Simulation summary

compound  case  functional  remark  core-level O 1s binding energy (from the vacuum level of the adsorbate-free surface, calibrated to one measured line) [eV]  core-level O 1s binding-energy shift (relative to the substrate's own line) [eV]  initial-state part of the O 1s shift (relative to the substrate's own line) [eV]  final-state (screening) part of the O 1s shift (relative to the substrate's own line) [eV]
a-SiO2 with OH coverage of 4.1 nm⁻²  surface O atom (bonded to H and Si, and to Al of the adsorbate; donating an H bond to O; 0.1 Å below the adsorbate-free surface's top heavy atom) beside intact adsorbed AlMeCl2, coverage 0.69 per nm²  r2SCAN ΔSCF on r2SCAN+rVV10 geometries  its lab check passed, but had no case like this; one small patch, and a learned potential made the glass; the surface is metastable, as it has a lower form  539.26  1.06  0.90  0.16